{"compound": "substitutional B at the C site near the interface between SiO₂ and the polar faces of 4H-SiC", "system": "at a depth of 3.8 Å in 4H-SiC, measured from interface 1 between its Si face (0001) and SiO₂", "method": "HSE06", "remark": "one site in one model; this method missed its lab check", "transition level above valence band of 4H-SiC (+1/0) [eV]": 0.00, "transition level above valence band of 4H-SiC (0/-1) [eV]": 0.63}